compound; space group; system; method; result
AlPS3Se; #1; +0.8% biaxial strain in the (001) plane; MS-PBEl; mean atomic volume 25.5 A^3/atom
TaBaO3; #221; -; DFT-PBEsol; E_f -2.99 eV per atom